Calculated properties

Compound, Case, Method, Remark, Result
amorphous Nb2O5, "Bi on Nb's site, mean over sites", HSE06, this method missed its lab check; a learned potential made the glass, "vertical charge transition level above the VBM, charge -2 to -1 0.25 eV; vertical charge transition level below the CBM, charge -2 to -1 4.06 eV"
amorphous Si0.08Sb0.59Te0.28Se0.05, -, r2SCAN+rVV10, a learned potential made the glass; this method failed its lab check; its conductivities tend to be low, Allen–Feldman thermal conductivity κAF at T = 100 K 0.138 W/mK; Allen–Feldman thermal conductivity κAF at T = 150 K 0.143 W/mK; Allen–Feldman thermal conductivity κAF at T = 200 K 0.145 W/mK; Allen–Feldman thermal conductivity κAF at T = 250 K 0.146 W/mK; Allen–Feldman thermal conductivity κAF at T = 400 K 0.147 W/mK; Allen–Feldman thermal conductivity κAF at T = 500 K 0.147 W/mK